{"compound": "PtPdTeO₆", "space_group": "P-31c", "method": "r2SCAN meta-GGA", "C11 [GPa]": 313, "C12 [GPa]": 146, "C13 [GPa]": 93.4, "C33 [GPa]": 150, "C44 [GPa]": 61.2, "C15 [GPa]": -1.4}
{"compound": "AcZnAsO", "space_group": "P4/nmm", "method": "r2SCAN meta-GGA", "As 4s orbital occupancy per atom": 1.7, "mean energy of the filled arsenic 4s states measured from the valence band edge [eV]": -10.59, "As 4p orbital occupancy per atom": 4.3, "mean energy of the filled arsenic 4p states measured from the valence band edge [eV]": -2.40, "O 2p orbital occupancy per atom": 4.6, "mean energy of the filled oxygen 2p states measured from the valence band edge [eV]": -3.35}
{"compound": "Ga₂Y₅Te", "space_group": "I4/mcm", "method": "r2SCAN meta-GGA", "ρλ figure of merit along the worst transport axis [×10⁻¹⁶ Ω m²]": 41.6, "transport spin polarisation [%]": 44}
{"compound": "potassium silicide (KSi)", "space_group": "P-43n", "method": "r2SCAN meta-GGA", "mean net atomic charge of K from Bader analysis [e]": 0.75, "mean net atomic charge of Si from Bader analysis [e]": -0.75}
{"compound": "aluminum phosphate (AlPO₄)", "space_group": "C2", "method": "r2SCAN meta-GGA", "C11 [GPa]": 20.0, "C12 [GPa]": 5.7, "C13 [GPa]": 4.5, "C22 [GPa]": 45.5, "C23 [GPa]": -5.6, "C33 [GPa]": 32.3}
{"compound": "PaSc₂Rb₃S₆", "space_group": "C2/m", "method": "HSE06 hybrid DFT", "calculated band-gap energy [eV]": 0.00}
{"compound": "YbGeTe₃", "space_group": "P-31m", "method": "r2SCAN+rVV10", "mean net atomic charge of Yb from Bader analysis [e]": 1.60, "mean net atomic charge of Ge from Bader analysis [e]": 0.34, "mean net atomic charge of Te from Bader analysis [e]": -0.65}
{"compound": "C₁₁H₁₀CrO₃", "space_group": "P2₁/m", "method": "r2SCAN+rVV10", "enthalpy of formation [eV atom⁻¹]": -0.27}